DFT results

When a neutral Sn-on-Cu antisite in a sheet of Cu$_{2}$SnBr$_{6}$ (36-atom cell) is calculated with DFT (r2SCAN) (remark: doubtful), the net spin moment of the cell is 0.500 μB and the largest spin moment on one atom is 0.041 μB.
When substitutional Sb on the Si site in K2NiF4-type Ca$_{2}$SiO$_{4}$ (1 in 5) is calculated with DFT (r2SCAN), the net spin moment of the cell is 1 μB and the largest spin moment on one atom is 0.224 μB.
We ran DFT (r2SCAN) on a neutral C vacancy in CsBC4N4 [C2/c] (40-atom cell) and found that its net spin moment of the cell is 2 μB and its largest spin moment on one atom is 1.185 μB.
We ran DFT (r2SCAN) on Sn substituting for Ga in CrGaF4 [C2/c] (1 in 6) and found that its net spin moment of the cell is 19 μB and its largest spin moment on one atom is 2.719 μB.
When a neutral Ag-on-Ga antisite in AgGaSe$_{2}$O$_{8}$ [C2/m] (48-atom cell) is calculated with r²SCAN+D3(BJ)-ATM, the net spin moment of the cell is 2 μB and the largest spin moment on one atom is 0.627 μB.
We ran PBEsol+D3(BJ) on substitutional Lu on the Ba site (8-fold site) in Ba$_{3}$SiO$_{5}$ [I4/mcm] (1 in 12) and found that its net spin moment of the cell is 1 μB and its largest spin moment on one atom is 0.421 μB.
We ran DFT (r2SCAN) on substitutional Sn on the Al site in CuAlBr$_{4}$ [P$\bar{4}$2c] (1 in 4) (remark: doubtful) and found that its net spin moment of the cell is 0.331 μB and its largest spin moment on one atom is 0.061 μB.
We ran HISS on a neutral In-on-Fe antisite in FeIn$_{2}$O$_{4}$ [I4$_{1}$/amd] (28-atom cell) and found that its net spin moment of the cell is 11.92 μB and its largest spin moment on one atom is 3.548 μB.
When a neutral Bi vacancy in YCd2BiO6 [R3] (40-atom cell) is calculated with DFT-LDA, the net spin moment of the cell is 5 μB and the largest spin moment on one atom is 0.709 μB.
When a neutral P vacancy (site 3 of 4) in CdAl4P4Se [R3m] (40-atom cell) is calculated with DFT (r2SCAN) (remark: doubtful: the moment doesn't fit the electron count, so bands are partly filled on this k-mesh), the net spin moment of the cell is 0.778 μB and the largest spin moment on one atom is 0.076 μB.
We ran rev-vdW-DF2 on substitutional Ni on the Bi site (next to 3 S) in sulphotsumoite (Bi$_{3}$Te$_{2}$S) (1 in 18) (remark: doubtful: the moment doesn't fit the electron count, so bands are partly filled on this k-mesh) and found that its net spin moment of the cell is 1.222 μB and its largest spin moment on one atom is 1.072 μB.
We ran DFT (r2SCAN) on a neutral S vacancy defect in BaHfS$_{3}$ [R$\bar{3}$c] (30-atom cell) (remark: doubtful) and found that its net spin moment of the cell is 0.419 μB and its largest spin moment on one atom is 0.030 μB.
We ran mBJ on a neutral F vacancy defect (site 4 of 4) in InNH$_{5}$OF$_{4}$ [P$\bar{1}$] (24-atom cell) and found that its net spin moment of the cell is 1 μB and its largest spin moment on one atom is 0.484 μB.
When a neutral F interstitial in CdSbO3 [R3] (30-atom cell) is calculated with DFT (PBEsol) (remark: doubtful), the net spin moment of the cell is 0.124 μB and the largest spin moment on one atom is 0.019 μB.
When substitutional Ba on the K site (9-fold site) in K$_{3}$Ni$_{2}$F$_{7}$ [I4/mmm] (1 in 6) is calculated with DFT (r2SCAN) (remark: not the ground state), the net spin moment of the cell is 7 μB and the largest spin moment on one atom is 1.629 μB.
When V substituting for Zn (site 2 of 4) in Cd3HgZn4Te8 [R3m] (1 in 12) is calculated with DFT-LDA (remark: doubtful: the moment doesn't fit the electron count, so bands are partly filled on this k-mesh), the net spin moment of the cell is 2.875 μB and the largest spin moment on one atom is 3.045 μB.
When substitutional La on the Ca site in SrCaO$_{4}$ [C2] (1 in 9) is calculated with r²SCAN+D4, the net spin moment of the cell is 1 μB and the largest spin moment on one atom is 0.521 μB.
We ran HLE16 on substitutional Au on the Ge site in GeClBr [Pmn2$_{1}$] (1 in 8) (remark: doubtful) and found that its net spin moment of the cell is 0.003 μB and its largest spin moment on one atom is 0.000 μB.
We ran optB88-vdW on Zn substituting for Al in MgAl2O4 [Cmcm] (1 in 20) and found that its net spin moment of the cell is 0.998 μB and its largest spin moment on one atom is 0.345 μB.
When oxygen replacing chlorine in Fr2AgInCl6 [No. 225] (1 in 24) is calculated with DFT (PBEsol) (remark: doubtful: the moment doesn't fit the electron count, so bands are partly filled on this k-mesh), the net spin moment of the cell is 0.550 μB and the largest spin moment on one atom is 0.320 μB.
We ran DFT (PBEsol) on substitutional Cr on the Cu site in CuBC$_{4}$N$_{4}$ [P$\bar{4}$3m] (1 in 4) and found that its net spin moment of the cell is 5 μB and its largest spin moment on one atom is 3.139 μB.
When substitutional Rb on the Sr site in SrAl$_{4}$O$_{7}$ [C2/c] (1 in 4) is calculated with DFT (r2SCAN), the net spin moment of the cell is 1 μB and the largest spin moment on one atom is 0.444 μB.
When Na substituting for Sc (site 1 of 2) in Y3ScO6 [R-3] (1 in 4) is calculated with MGGAC, the net spin moment of the cell is 2 μB and the largest spin moment on one atom is 0.177 μB.
We ran vdW-DF on a neutral Mg vacancy (next to 4 Te) in Mg4STe3 [Pmm2] (32-atom cell) (remark: doubtful: the moment doesn't fit the electron count, so bands are partly filled on this k-mesh) and found that its net spin moment of the cell is 1.807 μB and its largest spin moment on one atom is 0.343 μB.